We ran HSE06 on bcc Nb (+3.6% shear deformation between [110] and [001]) and found that its calculated energy band gap is 0.00 eV. When unstrained Nb (Im-3m) is measured, the band gap is 0 eV (a metal, no gap).
We ran PBEsol on ScHfCoNi in F-43m, No. 216 (+1.12% shear deformation between [001] and [110]) and found that its calculated energy band gap is 0.00 eV.